Calculated properties

Compound & Space group & System & Theory & Remark & Ionization potential (IP) [eV] & experiment \\
\hline
BiSbTe3 & R3m & two-dimensional crystal, 3 monolayers & r2SCAN+rVV10 & doubtful & 4.73 & - \\
GaAl2P3 & - & (010) slab, around 12 Å thick, {110} surface in the parent cubic setting, substitutional Sb on the outermost P sites & LAK & - & 4.31 & - \\
ordered AlP0.4As0.6 & R3m & (11-20) surface plane, 8.0 Å thin film & AM05 & - & 5.35 & - \\
SiO2 & Pna21 & (010) surface plane, 7.0 Å thin film & HSE06@PBE & - & 9.37 & SiO2 (amorphous): ionisation energy 9.4 eV \\